Simulation summary

HgBrF [P-3m1]; r²SCAN+D4; volume 27.9 Å³ per atom
Tl₃AsO₄ (thallium(I) arsenate) [P6₃]; r²SCAN, of the electrons alone, at long wavelengths; birefringence 0.074; refractive index 2.180